{"compound": "Ag3IrTi4", "space_group": "P4/mmm, tetragonal", "method": "WC", "electronic DOS in a window of about ±0.2 eV centered on the Fermi energy [states/eV per atom]": 1.295}
{"compound": "LaPd5", "space_group": "P6/mmm", "method": "PBEsol", "electronic DOS in a window of about ±0.2 eV centered on the Fermi energy [states/eV per atom]": 0.883}
{"compound": "PbSnZn2", "space_group": "Pm, monoclinic", "system": "+1% biaxial strain in the (001) plane", "method": "PBEsol", "electronic DOS in a window of about ±0.2 eV centered on the Fermi energy [states/eV per atom]": 0.403, "average band velocity magnitude at EF [10⁵ m/s]": 11.02}
{"compound": "AsGeNZn", "space_group": "P3m1, trigonal", "system": "at 7.5 GPa", "method": "PBEsol", "electronic DOS in a window of about ±0.2 eV centered on the Fermi energy [states/eV per atom]": 0.477}
{"compound": "Cd3B2Sn3C2", "space_group": "P-6m2", "method": "revPBE", "remark": "doubtful", "electronic DOS in a window of about ±0.2 eV centered on the Fermi energy [states/eV per atom]": 0.246}
{"compound": "ordered Ge0.8Sn0.2", "space_group": "C2/m, monoclinic", "method": "AM05", "electronic DOS in a window of about ±0.2 eV centered on the Fermi energy [states/eV per atom]": 0.050}
{"compound": "ordered Hf0.5Ti0.5N", "space_group": "P4/mmm, tetragonal", "system": "+1.5% biaxial strain in the (001) plane", "method": "PBEsol", "electronic DOS in a window of about ±0.2 eV centered on the Fermi energy [states/eV per atom]": 0.410, "average band velocity magnitude at EF [10⁵ m/s]": 7.382, "average in-plane normal stress (+ tensile, − compressive) [GPa]": 9.069}
{"compound": "MnPtSTe", "space_group": "R3m, rhombohedral", "method": "vdW-DF-cx", "electronic DOS in a window of about ±0.2 eV centered on the Fermi energy [states/eV per atom]": 0.430, "average band velocity magnitude at EF [10⁵ m/s]": 4.148, "spin polarization near EF [%]": 55.05, "maximum atom-resolved spin moment [Bohr magnetons]": 3.319}
{"compound": "InGa2PBi2", "space_group": "I-4m2", "system": "on the lattice of InGa2PSb2", "method": "SCAN", "electronic DOS in a window of about ±0.2 eV centered on the Fermi energy [states/eV per atom]": 0.105}
{"compound": "PbGe", "space_group": "F-43m", "system": "on the lattice of SnGe", "method": "PBE", "electronic DOS in a window of about ±0.2 eV centered on the Fermi energy [states/eV per atom]": 0.148}
{"compound": "ordered Ga0.5Al0.5", "space_group": "P-3m1, trigonal", "method": "LDA", "electronic DOS in a window of about ±0.2 eV centered on the Fermi energy [states/eV per atom]": 0.398}
{"compound": "NbReS4", "space_group": "P-6m2", "method": "LDA", "electronic DOS in a window of about ±0.2 eV centered on the Fermi energy [states/eV per atom]": 0.704, "maximum atom-resolved spin moment [Bohr magnetons]": 0.000}
{"compound": "N3NbZr2", "space_group": "P-3m1, trigonal", "method": "PBEsol", "electronic DOS in a window of about ±0.2 eV centered on the Fermi energy [states/eV per atom]": 0.359}
{"compound": "γ''-NbNi3", "space_group": "I4/mmm", "method": "PBE", "electronic DOS in a window of about ±0.2 eV centered on the Fermi energy [states/eV per atom]": 0.434, "average band velocity magnitude at EF [10⁵ m/s]": 3.916, "unscreened plasma energy averaged over polarisation directions [eV]": 4.088, "ωp (basal plane) [eV]": 4.446, "intraband plasma energy for polarisation parallel to the c axis [eV]": 3.255, "mean ρ0 × λ over crystal directions [10⁻¹⁶ Ω m²]": 13.64}
{"compound": "Ni2Pd", "space_group": "P-3m1, trigonal", "system": "+2% uniaxial strain along [0001], other dimensions held", "method": "PBEsol", "remark": "doubtful: the run may have ended in a false, metastable or unconverged electronic or spin state", "electronic DOS in a window of about ±0.2 eV centered on the Fermi energy [states/eV per atom]": 1.253, "average band velocity magnitude at EF [10⁵ m/s]": 2.683, "maximum atom-resolved spin moment [Bohr magnetons]": 0.001, "strain energy [meV/atom]": 51.42, "σ_uniaxial (tensile > 0) [GPa]": 36.76}
{"compound": "C4Ir4SrY", "space_group": "F222, orthorhombic", "system": "at 4 GPa", "method": "PBEsol", "electronic DOS in a window of about ±0.2 eV centered on the Fermi energy [states/eV per atom]": 0.413}
{"compound": "C2Cu3Ru3Sc2", "space_group": "P4mm, tetragonal", "method": "PBE", "electronic DOS in a window of about ±0.2 eV centered on the Fermi energy [states/eV per atom]": 0.423}
{"compound": "PtCu2", "space_group": "C2/m", "system": "on the lattice of PtNi2", "method": "PBE", "electronic DOS in a window of about ±0.2 eV centered on the Fermi energy [states/eV per atom]": 0.434}
{"compound": "ordered W0.5Mo0.5", "space_group": "Imma, orthorhombic", "system": "+1.2% uniaxial strain along [010]", "method": "WC", "electronic DOS in a window of about ±0.2 eV centered on the Fermi energy [states/eV per atom]": 0.534}
{"compound": "Pt2Si3", "space_group": "P63/mmc", "system": "-0.75% biaxial strain in the (0001) plane", "method": "LAK", "electronic DOS in a window of about ±0.2 eV centered on the Fermi energy [states/eV per atom]": 0.251}
{"compound": "GaCu2", "space_group": "I4/mmm", "method": "PBEsol", "electronic DOS in a window of about ±0.2 eV centered on the Fermi energy [states/eV per atom]": 0.253, "average band velocity magnitude at EF [10⁵ m/s]": 10.69, "elastic stiffness coefficient c11 [GPa]": 132.1, "elastic stiffness coefficient c12 [GPa]": 138.3, "elastic stiffness coefficient c13 [GPa]": 123.0, "elastic stiffness coefficient c33 [GPa]": 195.9}
{"compound": "RhRu", "space_group": "C2, monoclinic", "system": "+1% biaxial strain in the (010) plane, other dimensions held", "method": "PBE", "electronic DOS in a window of about ±0.2 eV centered on the Fermi energy [states/eV per atom]": 1.018}
{"compound": "Si4TaVZr2", "space_group": "Pmm2, orthorhombic", "method": "PBEsol", "electronic DOS in a window of about ±0.2 eV centered on the Fermi energy [states/eV per atom]": 0.662}
{"compound": "CuLi2Sb", "space_group": "Fm-3m, cubic", "method": "PBEsol", "electronic DOS in a window of about ±0.2 eV centered on the Fermi energy [states/eV per atom]": 0.322, "average band velocity magnitude at EF [10⁵ m/s]": 6.535, "elastic stiffness coefficient c11 [GPa]": 37.81, "elastic stiffness coefficient c12 [GPa]": 57.93, "elastic stiffness coefficient c44 [GPa]": 55.53}
{"compound": "ThFe2", "space_group": "Fd-3m", "system": "at 12 GPa", "method": "r2SCAN", "electronic DOS in a window of about ±0.2 eV centered on the Fermi energy [states/eV per atom]": 1.032, "spin polarization near EF [%]": -49.17, "maximum atom-resolved spin moment [Bohr magnetons]": 2.267}
{"compound": "FeB-type HfSi", "space_group": "Pnma", "system": "+0.5% uniaxial strain along [100]", "method": "PBE", "electronic DOS in a window of about ±0.2 eV centered on the Fermi energy [states/eV per atom]": 0.225, "strain energy [meV/atom]": 0.246, "σ_uniaxial (tensile > 0) [GPa]": 0.887}
{"compound": "N3NbTi2", "space_group": "I4/mmm, tetragonal", "system": "+2.25% biaxial strain in the (001) plane", "method": "optB88-vdW", "electronic DOS in a window of about ±0.2 eV centered on the Fermi energy [states/eV per atom]": 0.474}
{"compound": "ordered Hf0.5Zr0.5C", "space_group": "R-3m, rhombohedral", "method": "LDA", "electronic DOS in a window of about ±0.2 eV centered on the Fermi energy [states/eV per atom]": 0.147}
{"compound": "Co2Fe5PdPt2", "space_group": "P4/mmm, tetragonal", "method": "LDA", "electronic DOS in a window of about ±0.2 eV centered on the Fermi energy [states/eV per atom]": 1.562, "spin polarization near EF [%]": -9.91, "maximum atom-resolved spin moment [Bohr magnetons]": 2.654}
{"compound": "NbTaN2", "space_group": "P-3m1", "system": "on the lattice of HfTaN2", "method": "r2SCAN", "electronic DOS in a window of about ±0.2 eV centered on the Fermi energy [states/eV per atom]": 0.337, "average band velocity magnitude at EF [10⁵ m/s]": 3.947}
{"compound": "AgCuMg", "space_group": "Imma, orthorhombic", "method": "r2SCAN", "electronic DOS in a window of about ±0.2 eV centered on the Fermi energy [states/eV per atom]": 0.369}
{"compound": "Hf7Sr", "space_group": "Pmm2, orthorhombic", "method": "PBEsol", "electronic DOS in a window of about ±0.2 eV centered on the Fermi energy [states/eV per atom]": 0.863}